DFT results

At the DD-r2SCAN level, Sc_Si in Si (μ_tot(q = +1) = 0 μB, μ_tot(q = 0) = 1 μB, q = +1 in a metastable atomic configuration) (remark: one charge would lose its carrier to a band; other motions may carry the capture; the carrier changes its orbital on the way; from an extrapolated curve; such barriers missed their lab check, and real ones can be far lower) shows a Marcus barrier for electron capture in charge state +1 of 0.99 eV.
According to transition-state theory on HSE06-D3(BJ)//r2SCAN+rVV10, the reaction C2H3O2* + NH3 → AcOH + NH2* at a full inhibitor layer of acetic acid (bound by AcOH + OH* → C2H3O2* + H2O; 3.4 per nm²) on amorphous SiO2 with 4.1×10¹⁴ OH/cm² (1.45 nm² supercell, gas pressure 10 Pa) (remark: r2SCAN+rVV10 missed its lab check on layers' densities and losses; one patch of a glass that a learned potential made; the slab has a lower form) has an activation energy from the local Arrhenius slope for gaseous product desorption at 250 °C of 0.50 eV and a log10 k in s⁻¹ for the product desorption step at 250 °C of 12.0.
At the PBE0-D3(BJ)/SMD//B3LYP-D4 level, the aqueous cleavage of the Si-F bond of Si(OSiH3)3-F (a cluster model of fluorinated SiO2) by NH3 (3 additional explicit water molecules, 1 M etchant, associative mechanism) (remark: this method missed its lab check) shows a Gibbs free energy barrier at 25 °C (largest rise from the reactants or any preceding minimum) of 91.6 kJ/mol and a base-10 logarithm of the per-bond Eyring rate in s⁻¹ at 25 °C and an etchant concentration of 1 mol L⁻¹ of -3.3.
According to rev-vdW-DF2//r2SCAN+rVV10, tetrakis(dimethylamido)hafnium adsorbed on a full inhibitor layer of butylphosphonic acid (bound by BuPO3H2 + OH* → PC4H10O3* + H2O; 3.3 per nm²) on amorphous HfO2 with 6.7 OH per nm² (1.19 nm² cell) (remark: not checked against measurements; one patch of a glass that a learned potential made) has a molecular ΔE_ads (negative for binding) of -0.69 eV.
According to scalar-relativistic Hartree-Fock, an isolated neutral Mn–Pd atom pair (lowest electronic state found, head-on collision, vs. center-of-mass energy) (remark: not checked against measurements) has a distance of closest approach r0 at E = 3 eV of 1.849 Å, a distance of closest approach r0 at E = 10 eV of 1.605 Å, a distance of closest approach r0 at E = 30 eV of 1.342 Å, a distance of closest approach r0 at E = 100 eV of 1.044 Å, a distance of closest approach r0 at E = 300 eV of 0.813 Å and a distance of closest approach r0 at E = 1000 eV of 0.603 Å.
According to rev-vdW-DF2, adsorbed O atom on N-precovered Mo(110), N precoverage 7.1 × 10¹⁴ cm⁻² (surface cell area 1.12 nm²) (remark: the layer rearranges into a higher form than its reference, and a lower one may exist) has a d_min(O–Mo), adsorbate O to surface Mo of 1.98 Å.
At the B2GP-PLYP-D3(BJ)//ωB97X-D3(BJ) level, the gas-phase dissociative electron attachment e⁻ + WMe6 → WMe5 + CH3⁻ (remark: not checked against measurements) shows a thermochemical threshold at 0 K of 1.60 eV.
At the HSE06+rVV10 on r2SCAN+rVV10 geometries level, isolated Fe atom on substrate-free 1T-SnS2 single layer with a cross-layer S vacancy pair on nearest-neighbour top and bottom sites (remark: not checked against measurements; assumes that the spin changes freely) shows a ΔE‡ for passage through the sheet, relative to the landing site of 1.05 eV.
At the HSE06 ΔSCF on r2SCAN+rVV10 geometries level, a C atom (in C5H7O2; bonded to O and 2 C; one of 2 alike) of reacted acetylacetone (enol) (split into C5H7O2 (on Ga) and H (on N)) on bare GaN(10-10) surface (adsorption density 1.01 nm⁻²) (remark: not checked against measurements; other products may be lower; less sure, as electrons probably drifted into a level that the hole pulls down) shows a C 1s XPS chemical shift with respect to the C atom of gaseous acetylacetone that is bonded to O and 2 C and lies 1.31, 1.38 and 1.49 Å from its non-hydrogen neighbours of -0.92 eV.
According to ωB97X-D3(BJ), gaseous IrOF2⁻ (triplet, anion of: difluorooxoiridium) has an energy of zero-point vibrations of 0.163 eV.
At the r2SCAN-D4//ωB97X-D3(BJ) level, the gas-phase dissociation InH3(NMe3) → InH3 + NMe3 (remark: not checked against measurements) shows a 0 K bond dissociation energy of 0.94 eV.
At the scalar-relativistic MP2 level, an isolated pair of neutral F and Re atoms (lowest electronic state found, classical scattering by the repulsive part of the potential, by centre-of-mass energy) (remark: not checked against measurements) shows a momentum-transfer cross section at 100 eV of 2.89 Å², a momentum-transfer cross section at 300 eV of 1.81 Å², a momentum-transfer cross section at 1000 eV of 0.978 Å² and a momentum-transfer cross section at 3000 eV of 0.484 Å².
According to rev-vdW-DF2//r2SCAN+rVV10, the reaction Al* + 3 F* + 2 HI(g) → Al vacancy + AlFI2(g) + 2 HF(g) at a top Al atom (originally bonded to 3 O and 3 F) on fluorinated α-Al2O3(0001) with 15.3×10¹⁴ F/cm² (1.37 nm² surface cell) (remark: r2SCAN+rVV10 missed its lab check on which materials etch) has a net reaction energy per atom removed of 4.69 eV.
According to HSE06 on r2SCAN geometries, an O atom (bonded to 3 Ga; 3.08 Å from the defect) at interstitial H (charge +1; as a hydroxyl; nearest metals Ga at 2.4 Å, Ga at 2.5 Å, Ga at 2.6 Å, Ga at 2.7 Å and Ga at 3.2 Å) in glassy Ga2O3 (remark: such values missed their lab check; a learned potential made the glass) has a ¹⁷O quadrupole coupling C_Q (eQV_zz/h) of 6.07 MHz.
At the HISS level, Si4O5N2/Si(001) interface with a nearby oxygen vacancy (4.7 Å into the amorphous Si4O5N2 from interface 1, total charge 0, reaction: among the atoms of Si-Si + H2, a step that breaks H-H and forms Si-H and Si-H) (remark: one path at one site in one model; may include a change elsewhere in the stack; not checked against measurements) shows a reaction energy, ΔE of -3.06 eV.
At the r²SCAN level, Zn/Nb co-substituted wurtzite GaN with cation-site fractions of 8.33% Zn and 4.17% Nb (σ = 0, single SQS configuration, Ga42Zn4Nb2N48) (remark: the same calculation in r2SCAN+rVV10 missed its lab check) shows an in-plane optical dielectric constant (perpendicular to c) of 5.66 and an ε∞,∥ of 5.83.